Calculated properties

| Compound | Symmetry | Functional | Remark | Enthalpy of formation [eV per atom] |
|---|---|---|---|---|
| rhombohedral YSc₃O₆ | R3 | MACE-MPA-0+D3(BJ) (machine-learned potential) | - | -3.74 |
| tetragonal PtNiGeSi | P4mm | revPBE | doubtful: it includes the strain energy of another functional's geometry | -0.29 |